First-principles data

[HSE06] Ca4Ta2O9 (P21/c): calculated VBM–CBM gap = 5.6 eV